Crystal & Case & Theory & Remark & 200 °C forward rate constant, log10(k/s⁻¹) & 300 °C forward rate constant, log10(k/s⁻¹) & 400 °C forward rate constant, log10(k/s⁻¹) & log10 of the reverse rate constant in s⁻¹ at 300 °C, per site at unit coverages & log10 of the reactive sticking probability at 300 °C \\
\hline
AlH$_{2}$(hfac)* dissociation to AlH$_{2}$* + hfac* on the (0001) face of ruthenium & hfac: hexafluoroacetylacetonate & harmonic transition-state theory on r2SCAN+rVV10//rev-vdW-DF2 & the same calculation in rev-vdW-DF2 missed its lab check on barriers & -0.3 & 2.0 & 3.7 & 9.7 & 0.0 \\